Simulation summary

monoclinic zirconia, H_i-V_O, -1 charge state, on the oxygen site with 4 zirconium neighbors between 2.15 and 2.27 Å
functional: r²SCAN
net Bader charge of one zirconium atom located 3.3 Å from the centre of the defect: 2.63 e
net Bader charge of one oxygen atom located 3.4 Å from the centre of the defect: -1.36 e
net Bader charge of one oxygen atom located 3.7 Å from the centre of the defect: -1.36 e
q_Bader(O) averaged over 2 atoms 4.0 Å from the defect center: -1.30 e
net Bader charge of one zirconium atom located 4.4 Å from the centre of the defect: 2.66 e